- tetragonal Pt$_2$Sn (I4/mmm): HSE06 N(E) within ~0.2 eV of E$_F$ 0.291 states/eV per atom, average Fermi velocity 12.29 10⁵ m/s
- tetragonal Ti$_4$Pt$_3$NiGe$_4$ (P$\bar{4}$m2): r2SCAN formation energy -0.91 eV/atom
- tetragonal Ca$_5$Pd$_4$Au (P4/mmm), (101) surface, t$_{film}$ = 13.7 Å: PBEsol N(E) within ~0.2 eV of E$_F$ 0.477 states/eV per atom
- rhombohedral LiNbO$_3$ (R3c), B on the Li site (B$_{\mathrm{Li}}$), 1 out of 8: HSE06 computed largest gap near E$_F$ 4.292 eV, computed ε(lowest unoccupied) − ε(highest occupied) 0.000 eV [lab value: undoped LiNbO3 (R3c): band gap = 4.19 eV (ultraviolet reflectivity)]
- monoclinic Y$_2$ScH$_3$I$_6$ (Cm): r²SCAN+D3(BJ) mean interatomic distance between scandium and its 3 nearest neighbouring atoms 2.166 angstrom, mean interatomic distance between yttrium and its 3 nearest neighbouring atoms 2.316 angstrom
- PrRu₂P₂ (No. 139): PBEsol N(E) within ~0.2 eV of E$_F$ 1.210 states/eV per atom, DOS spin polarization near E$_F$ 61.90 %, maximum spin magnetic moment on a single atom 1.928 Bohr magnetons
- CaIr2Sn2 (P4/nmm): PBEsol lowest zone-center optical phonon frequency (negative if imaginary) 31.57 cm^-1
- L12 FePd$_3$, (311) surface, t$_{film}$ = 5.8 Å: HSE03 (remark: doubtful: the cells may be in different spin or electronic states, so their differences needn't come from the stated change) total magnetic moment per atom 1.10 μB per atom
- ZrPd2Au (I4/mmm): PBEsol N(E) within ~0.4 eV of E$_F$ 0.335 states/eV per atom
- ScIn2N3 (P-3m1), Mg substituting for Sc, 1 in 4: mBEEF (remark: doubtful) total spin moment per cell 0.250 Bohr magnetons, maximum spin magnetic moment on a single atom 0.036 Bohr magnetons
- In7AlP4As4 (Pm): revTPSS (remark: doubtful: it includes the strain energy of another functional's geometry) formation energy -0.19 eV/atom
- hexagonal Zr$_3$Ir$_2$RhAl$_3$ (P$\bar{6}$2m), (10$\bar{1}$0) surface, t$_{film}$ = 18.3 Å: r2SCAN surface energy per unit area 2.20 J/m2